Task: estimate the RPBE ΔSCF on r2SCAN+rVV10 geometries result for a surface Ti atom (bonded to 8 Si, and to Se of the adsorbate; level with the adsorbate-free surface's top heavy atom) beside intact adsorbed H2Se on bare, unpassivated (001) surface of the C54 polymorph of TiSi2 (surface coverage 0.64 nm⁻²) (remark: its lab check passed, but had no case like this; the thin slab distorts; the surface is metastable, as it has a lower form; at best metastable, as a reacted form is lower).
Answer: Ti 2p3/2 chemical shift referenced to the substrate's own Ti 2p3/2 line 0.43 eV

Task: estimate the RPBE ΔSCF on r2SCAN+rVV10 geometries result for a Ti atom (in I3Ti; bonded to 3 I, and to 3 N of the surface) of the adsorbed product of the step N-H* + TiI4 → N-TiI3* + HI on (111) surface of TiN with a full NH overlayer where the next nitrogen layer would lie (surface coverage 1.08 nm⁻²) (remark: its lab check passed, but had no case like this; an idealized termination; the product may have lower forms; less sure for a transition metal in a compound).
Answer: Ti 2p3/2 chemical shift referenced to the substrate's own Ti 2p3/2 line 0.58 eV

Q: What does HSE06 ΔSCF on r2SCAN+rVV10 geometries give for a surface Ti atom (bonded to 5 O, and to N of the adsorbate; 0.7 Å below the adsorbate-free surface's top heavy atom; one of 2 alike) beside intact adsorbed SiMe2(NMe2)2 on pristine (101) facet of anatase TiO2 (surface coverage 0.86 nm⁻²) (remark: its lab check passed, but had no case like this; less sure, as electrons probably drifted into a level that the hole pulls down; less sure for a transition metal in a compound)?
A: The Ti 2p3/2 chemical shift referenced to the substrate's own Ti 2p3/2 line is -0.13 eV.

Task: estimate the PBEsol ΔSCF on r2SCAN+rVV10 geometries result for a Ti atom (bonded to 4 O) of intact adsorbed Ti(OiPr)4 on bare Cu(111) surface (surface coverage 0.67 nm⁻²) (remark: not checked against measurements; less sure for a transition metal in a compound).
Answer: core-level Ti 2p3/2 binding-energy shift (relative to Ti bonded to 4 O in gaseous Ti(OiPr)4, after adding the adsorbate-free surface's work function) -0.84 eV

Q: What does PBEsol ΔSCF on r2SCAN+rVV10 geometries give for a Ti atom (in Br3Ti; bonded to 3 Br, and to 2 O of the surface) of reacted TiBr4 (split into Br3Ti (on Ir and O) and Br (on Ir)) on Ir(111), with a quarter layer of O in fcc hollows (2×2) (coverage 0.98 per nm²) (remark: not checked against measurements; other products may be lower; less sure for a transition metal in a compound)?
A: The Ti 2p3/2 BE shift from Ti with 4 bonded Br neighbors in TiBr4 vapor (WF of the adsorbate-free surface added) is -2.86 eV.